Calculated properties

When an interstitial Rh atom in wurtzite GaN (charge +2, spin 1/2, about Cs symmetry, nucleus: Ga with 4 N at 1.92 to 1.96 Å, 3.88 Å from the atom with the most spin) is calculated with r2SCAN on HSE06 geometries, the quadrupole coupling eQVzz/h of ⁶⁹Ga is 11.7 MHz and the net spin on the atom (in its Voronoi cell) is 0.009 electrons.